Ti2GaC MAX phase (P63/mmc), B substituting for C, 1 in 8
functional: r2SCAN+D3(BJ)-ATM
near-Fermi-level density of states (DOS, window half-width ≈ 0.4 eV): 0.378 states/eV per atom

Nb5Te4 (I4/m)
functional: LDA
near-Fermi-level density of states (DOS, window half-width ≈ 0.4 eV): 0.648 states/eV per atom